Simulation summary

formula & space group & case & theory & remark & result \\
\hline
FeCo4Ni7 & #2 & - & PBEsol+DMFT & - & largest lasting moment of a d shell in the paramagnet 2.461 μB; largest instantaneous moment of a d shell 2.714 μB \\
CoFePtNi & #10 & - & PBEsol+DMFT & - & largest lasting moment of a d shell in the paramagnet 2.504 μB; largest instantaneous moment of a d shell 2.755 μB \\
NdCoAsO & P4/nmm & - & PBEsol+DMFT & - & largest lasting moment of a d shell in the paramagnet 0.308 μB; largest instantaneous moment of a d shell 1.439 μB; mass enhancement of the quasiparticles 1.562 \\
Mn2CoSn3 & #65 & Ge atom occupying a Sn lattice site (Ge_Sn) (site 2 of 2), 1 of 18 replaced & PBEsol+DMFT & - & largest lasting moment of a d shell in the paramagnet 2.414 μB; largest instantaneous moment of a d shell 2.862 μB \\
FeSb2Se4 & #2 & - & PBEsol+DMFT & not the ground state & largest lasting moment of a d shell in the paramagnet 3.046 μB; largest instantaneous moment of a d shell 3.141 μB \\
Mn3ZnC2 & #194 & Ni atom occupying a Mn lattice site (Ni_Mn) (3-fold site), 1 of 24 replaced & PBEsol+DMFT & - & largest lasting moment of a d shell in the paramagnet 1.855 μB; largest instantaneous moment of a d shell 2.521 μB \\
cubic perovskite strontium ferrate(IV) & #221 & - & PBEsol+DMFT & - & largest lasting moment of a d shell in the paramagnet 3.706 μB; largest instantaneous moment of a d shell 3.873 μB \\
SrCo2PAs(100) slab & #107 & film 3.8 angstroms in thickness & PBEsol+DMFT & - & largest lasting moment of a d shell in the paramagnet 0.584 μB; largest instantaneous moment of a d shell 1.470 μB; mass enhancement of the quasiparticles 1.771 \\
MoIn2SbO8 & #65 & neutral O vacancy (V_O) (next to 1 Mo), supercell size: 24 atoms & PBEsol+DMFT & not the ground state & largest lasting moment of a d shell in the paramagnet 0.896 μB; largest instantaneous moment of a d shell 1.680 μB \\
CoPt4 & #139 & - & PBEsol+DMFT & - & largest lasting moment of a d shell in the paramagnet 1.443 μB; largest instantaneous moment of a d shell 1.845 μB \\
Sr2MoAlO6 & Fm-3m & - & PBEsol+DMFT & - & largest lasting moment of a d shell in the paramagnet 0.644 μB; largest instantaneous moment of a d shell 1.666 μB \\
Y3Rh2AgIn3 & P31m & neutral In vacancy, 27-atom cell & PBEsol+DMFT & - & largest lasting moment of a d shell in the paramagnet 0.047 μB; largest instantaneous moment of a d shell 1.170 μB \\
AgMnSnSe4 & #74 & neutral Mn vacancy (V_Mn), supercell size: 28 atoms & PBEsol+DMFT & - & largest lasting moment of a d shell in the paramagnet 3.259 μB; largest instantaneous moment of a d shell 3.486 μB \\
TaTcIrAl(110) slab & #216 & film 6.5 angstroms in thickness & PBEsol+DMFT & - & largest lasting moment of a d shell in the paramagnet 0.194 μB; largest instantaneous moment of a d shell 1.697 μB; mass enhancement of the quasiparticles 1.093 \\
MnRh4AuGa2 & #123 & neutral Mn vacancy (V_Mn), supercell size: 32 atoms & PBEsol+DMFT & - & largest lasting moment of a d shell in the paramagnet 3.324 μB; largest instantaneous moment of a d shell 3.554 μB \\
MnPd3Al4 & #123 & - & PBEsol+DMFT & - & largest lasting moment of a d shell in the paramagnet 1.671 μB; largest instantaneous moment of a d shell 2.430 μB; mass enhancement of the quasiparticles 2.677 \\
TiCuSb & #139 & - & PBEsol+DMFT & - & largest lasting moment of a d shell in the paramagnet 0.216 μB; largest instantaneous moment of a d shell 1.708 μB; mass enhancement of the quasiparticles 1.216 \\
NiCu & Pnma & (100) surface, 3.5 Å film & PBEsol+DMFT & - & largest lasting moment of a d shell in the paramagnet 0.547 μB; largest instantaneous moment of a d shell 1.018 μB; mass enhancement of the quasiparticles 3.554 \\
D019 Fe3Sn & - & W atom occupying a Sn lattice site (W_Sn), 1 of 6 replaced & PBEsol+DMFT & - & largest lasting moment of a d shell in the paramagnet 1.983 μB; largest instantaneous moment of a d shell 2.416 μB \\
L21 Co2MnGa & - & W atom occupying a Mn lattice site (W_Mn), 1 of 8 replaced & PBEsol+DMFT & - & largest lasting moment of a d shell in the paramagnet 3.334 μB; largest instantaneous moment of a d shell 3.535 μB \\
6H-BaFeO3 & #194 & Se atom occupying a Fe lattice site (Se_Fe) (site 1 of 2), 1 of 6 replaced & PBEsol+DMFT & - & largest lasting moment of a d shell in the paramagnet 4.492 μB; largest instantaneous moment of a d shell 4.546 μB \\
LaRhNiP2 & #129 & - & PBEsol+DMFT & - & largest lasting moment of a d shell in the paramagnet 0.120 μB; largest instantaneous moment of a d shell 1.231 μB; mass enhancement of the quasiparticles 1.136 \\
Ca2CuN2 & #139 & neutral Ca vacancy (V_Ca), supercell size: 25 atoms & PBEsol+DMFT & - & largest lasting moment of a d shell in the paramagnet 0.024 μB; largest instantaneous moment of a d shell 0.449 μB \\
Rh2Co3Ru & #2 & - & PBEsol+DMFT & - & largest lasting moment of a d shell in the paramagnet 0.767 μB; largest instantaneous moment of a d shell 1.650 μB; mass enhancement of the quasiparticles 1.959 \\